DFT results

InGaZnO₄ with an amorphous structure, O atom (bonded to 3 In and 1 Zn; 3.08 Å from the defect) at interstitial H (charge -1; as H on metal; nearest metals In at 1.8 Å, In at 2.0 Å, Ga at 3.0 Å, Ga at 3.0 Å and In at 3.1 Å) by LAK on r2SCAN geometries (remark: such values missed their lab check; a learned potential made the glass; usually not the lowest form at this charge; includes a lasting rearrangement of the glass) → ¹⁷O quadrupole coupling constant (C_Q) -1.76 MHz